Calculations on P-6m2 WN(0001) on F-43m GaP(111)B with r2SCAN+rVV10 with HSE06 band edges (remark: this method failed a lab check: a barrier's change between two metals on one substrate) yield a Schottky barrier height for electrons of 0.77 eV and a Schottky barrier height for holes of 1.45 eV.

With r2SCAN+rVV10 with HSE06 band edges, we obtain for Fm-3m ScS(100) on P63mc BeO(10-10) (remark: this method failed a lab check: a barrier's change between two metals on one substrate) a Schottky barrier height for electrons of 3.89 eV and a Schottky barrier height for holes of 5.71 eV.

Calculations on a-Si₀.₈Mg₀.₂O₁.₈/4H-SiC with r2SCAN with hybrid band edges (remark: a learned potential made the glass; this method failed a lab check: barrier for electrons) yield a conduction-edge offset (Si₀.₈Mg₀.₂O₁.₈ relative to 4H-SiC) of 2.703 eV.

Calculations on Al in place of Ga at the interface of Pd(001) on GaAs(001) (1.56×10¹⁴ per cm²) with r2SCAN meta-GGA (remark: an idealized interface; this method failed its lab check on Si and Ge) yield a Schottky barrier height for electrons of 0.54 eV and a hole barrier height of 0.42 eV.

With r2SCAN with HSE06 band edges, we obtain for a VN/ZnSe(001) stack (remark: this method failed a lab check: a barrier's change between two contacts on one III–V crystal; this method failed a lab check: a barrier's change between two nitrides or other such compounds on Si or Ge) a Schottky barrier height for electrons of 1.19 eV and a Schottky barrier height for holes of 1.10 eV.

Calculations on TaCo3 on β-Ga2O3(100) with r2SCAN with HSE06 band edges (remark: this method failed its lab check) yield a Schottky barrier height for electrons of 0.83 eV and a Schottky barrier height for holes of 3.36 eV.

With r2SCAN+rVV10 with HSE06 band edges, we obtain for AlAsO₄(011̄2) with a LuPd(110) overlayer (remark: this method failed a lab check: a barrier's change between two metals on one substrate) a Schottky barrier height for electrons of 0.68 eV and a Schottky barrier height for holes of 5.55 eV.

With r2SCAN with HSE06 band edges, we obtain for a NbB/Si(001) stack (remark: this method failed its lab check) a Schottky barrier height for electrons of 0.39 eV and a Schottky barrier height for holes of 0.73 eV.